Crystal; Symmetry; Method; Result
monoclinic Ge2 K2 O6 Th1; C2/m; r²SCAN; "occupation n_3p per K atom 6.0; DOS-weighted average of E − E_VBM over occupied K 3p states -12.63 eV; occupation n_6d per Th atom 1.4; DOS-weighted average of E − E_VBM over occupied Th 6d states -3.22 eV; occupation n_5f per Th atom 0.7; DOS-weighted average of E − E_VBM over occupied Th 5f states -2.30 eV"
V5Mo4; I4/mmm; r²SCAN; "PDOS(E_F) of vanadium 3d orbitals per eV per atom of V 0.96; PDOS(E_F) of molybdenum 4d orbitals per eV per atom of Mo 0.49"
trigonal In1 Mg2 Sc3; P3̄m1; r²SCAN; calculated E_gap 0.00 eV
V2(PO4)3; P-1; r²SCAN+U; "electron effective mass at 10° from [11̄0] 5.8 m0; electron effective mass at 6° from [111] 9.6 m0; electron effective mass at 20° from [101̄] 17 m0"
orthorhombic Co2 La1 Y1; Pmc2₁; r²SCAN; "EFG V_zz (La) -11.0 ×10²¹ V/m²; η of the EFG at La 0.18; magnitude of e²qQ/h at the La site 54.7 MHz; highest La NQR frequency 11.7 MHz; EFG V_zz (Y) 6.92 ×10²¹ V/m²; η of the EFG at Y 0.89"
monoclinic Br2 O1 Sc2; C2/m; r²SCAN+rVV10; calculated min. direct gap 0.43 eV
tetragonal Hf1 Pt7; I4/mmm; r²SCAN; "λ at the reflectance dip 660 nm; dip reflectance 65 %"
Y3Pd3Al; Cmcm; r²SCAN; "single-crystal elastic constant C44 40.5 GPa; single-crystal elastic constant C55 32.8 GPa; single-crystal elastic constant C66 24.2 GPa"
cubic Al1 Ir1 Mg1 Pt1; F4̄3m; r²SCAN; "mean Bader basin volume V_Bader of Mg 4.6 Å³; mean Bader basin volume V_Bader of Ir 24.1 Å³; mean Bader basin volume V_Bader of Pt 23.3 Å³; mean Bader basin volume V_Bader of Al 4.9 Å³"
orthorhombic Ba2 Fe1 In1 O5; Imma; r²SCAN+U; energy separation to the next valence band of the same spin 0.00 eV
monoclinic I1 Mg2 Na2 O6; C2/m; r²SCAN; "minimum I–O interatomic distance 2.01 angstrom; minimum Mg–O interatomic distance 2.09 angstrom; minimum Na–O interatomic distance 2.41 angstrom"
monoclinic Cs3 In2 P3; P2₁/m; r²SCAN+rVV10; calculated E_gap 1.35 eV